Calculated properties

We ran PET-OMat-S (machine-learned potential) on Co2PtPdSi2 (space group P4mm) (+0.75% uniaxial strain along [110]) and found that its atomic volume is 12.9 Å3/atom.